Simulation summary

compound	symmetry	case	method	remark	result
Co$_{2}$HfSi$_{2}$	No. 139	indium substitutional on silicon, In doping level: 10%	PBE	-	density of states within about 0.4 eV of the Fermi level 0.610 states/eV per atom
Ta$_{2}$WReS$_{8}$	No. 25	-	LDA	-	density of states within about 0.4 eV of the Fermi level 0.220 states/eV per atom
Cd3SnS4	Cmmm	-	PBE	doubtful: the average over energy may be far from the value at the Fermi level itself, and can even change the other way	density of states within about 0.4 eV of the Fermi level 0.117 states/eV per atom
RbAu4In6	P-6m2	neutral In vacancy (11-fold site), 33-atom cell	PBEsol	doubtful	density of states within about 0.4 eV of the Fermi level 0.345 states/eV per atom
TaNbW$_{2}$C$_{4}$	No. 156	bismuth substitutional on niobium, 1-in-4 replacement	LAK	-	density of states within about 0.4 eV of the Fermi level 0.331 states/eV per atom
TaNbP2	Cm	W substituting for Nb (site 1 of 3), 1 in 9	revPBE	-	density of states within about 0.4 eV of the Fermi level 0.230 states/eV per atom
La$_{3}$Al$_{11}$	No. 71	zinc substitutional on aluminum (10-fold site), Zn doping level: 9.09%	r²SCAN	-	density of states within about 0.4 eV of the Fermi level 0.299 states/eV per atom
TiTaSi4	C2	Sc substituting for Ti, 1 in 5	PBEsol	-	density of states within about 0.4 eV of the Fermi level 0.378 states/eV per atom
Pd$_{2}$TeSe$_{3}$	No. 7	neutral selenium on the tellurium site, periodic cell with 24 atoms	PBE	-	density of states within about 0.4 eV of the Fermi level 0.589 states/eV per atom
PtPdTe$_{2}$S$_{2}$	No. 6	bromine substitutional on sulfur (next to 2 Pd and 1 Pt), 1-in-8 replacement	rev-vdW-DF2	-	density of states within about 0.4 eV of the Fermi level 0.409 states/eV per atom
Mn3SeTe2	P-3m1	neutral Mn vacancy (next to 3 Se and 3 Te), 24-atom cell	LDA	-	density of states within about 0.4 eV of the Fermi level 0.825 states/eV per atom; spin polarisation near the Fermi level -37.77 %; net spin moment of the cell 44.37 μB; largest spin moment on one atom 3.812 μB
Si$_{2}$GeC	No. 115	-	PBEsol	-	density of states within about 0.4 eV of the Fermi level 0.191 states/eV per atom
Mg$_{5}$Pb	No. 155	-	PBE+D3(BJ)	doubtful	density of states within about 0.4 eV of the Fermi level 0.473 states/eV per atom
D023 zirconium trialuminide	-	hafnium substitutional on zirconium, Hf doping level: 25%	LAK	-	density of states within about 0.4 eV of the Fermi level 0.261 states/eV per atom
MoW$_{3}$Ge$_{4}$Si$_{4}$	No. 107	indium substitutional on silicon (next to 5 Ge, 1 Mo and 4 W), In doping level: 25%	rev-vdW-DF2	-	density of states within about 0.4 eV of the Fermi level 0.284 states/eV per atom
TaW$_{5}$Mo$_{2}$	No. 6	neutral tungsten vacancy defect (next to 1 Mo, 1 Ta and 6 W), periodic cell with 32 atoms	PBE	-	density of states within about 0.4 eV of the Fermi level 0.537 states/eV per atom
Ti$_{5}$C$_{2}$N$_{3}$	No. 12	boron substitutional on nitrogen (site 1 of 2), B doping level: 16.7%	LDA	-	density of states within about 0.4 eV of the Fermi level 0.310 states/eV per atom
TaNbAsP	No. 44	-	PBE	-	density of states within about 0.4 eV of the Fermi level 0.224 states/eV per atom
RuRhAl2	P4/mmm	-	PBE	doubtful	density of states within about 0.4 eV of the Fermi level 0.402 states/eV per atom
magnesium plumbide	No. 225	aluminum substitutional on lead, Al doping level: 12.5%	PBE	-	density of states within about 0.4 eV of the Fermi level 0.197 states/eV per atom
MoCrAlC	P63mc	-	r²SCAN	-	density of states within about 0.4 eV of the Fermi level 0.676 states/eV per atom
CuBiOTe	No. 129	neutral tellurium vacancy defect, periodic cell with 32 atoms	PBEsol	-	density of states within about 0.4 eV of the Fermi level 0.137 states/eV per atom
AuP$_{2}$I	No. 51	-	PBE	-	density of states within about 0.4 eV of the Fermi level 0.519 states/eV per atom
rhombohedral antimony	-	-	TPSS	-	density of states within about 0.4 eV of the Fermi level 0.235 states/eV per atom
HfZr	R-3m	Sc substituting for Hf, 6.25% Sc	PBE	-	density of states within about 0.4 eV of the Fermi level 1.493 states/eV per atom
MoReS$_{4}$	No. 12	-	PBE+D3(BJ)	-	density of states within about 0.4 eV of the Fermi level 0.413 states/eV per atom
Pd$_{2}$Ga$_{9}$Pb	No. 83	distant pair	PBEsol	-	density of states within about 0.4 eV of the Fermi level 0.301 states/eV per atom; interaction energy of the pair (negative for attraction) 0.216 eV
LiPdGa2	Fm-3m	-	revPBE	-	density of states within about 0.4 eV of the Fermi level 0.245 states/eV per atom
Zr2CS MAX phase	P63/mmc	-	PBE	-	density of states within about 0.4 eV of the Fermi level 0.215 states/eV per atom
BaPtSi$_{3}$	No. 107	neutral carbon in an interstitial position, periodic cell with 25 atoms	PBE	-	density of states within about 0.4 eV of the Fermi level 0.325 states/eV per atom
Hf$_{2}$Ge	No. 140	-	PBEsol	-	density of states within about 0.4 eV of the Fermi level 0.428 states/eV per atom
Ba$_{5}$Sn$_{3}$	No. 69	gallium substitutional on tin (8-fold site), 1-in-12 replacement	PBEsol	-	density of states within about 0.4 eV of the Fermi level 0.727 states/eV per atom